First-principles data

Au-Zn-In compound Au<sub>14</sub>ZnIn (P4/mmm) / r2SCAN meta-GGA / average Bader volume of Au 18.2 Å3 / average Bader volume of Zn 11.8 Å3 / average Bader volume of In 14.6 Å3